Computed values

| compound | space group | theory | superconducting transition temperature from anisotropic Eliashberg theory [K] |
|---|---|---|---|
| PtZnGe | F-43m | anisotropic Eliashberg theory in PBEsol | 4.9 |
| cubic lutetium dihydride | - | anisotropic Eliashberg theory in PBEsol | 0.0 |
| cubic La<sub>3</sub>Bi | Pm-3m | anisotropic Eliashberg theory in PBEsol | 4.6 |
| cubic Sc<sub>2</sub>TcSi | Fm-3m | anisotropic Eliashberg theory in PBEsol | 0.2 |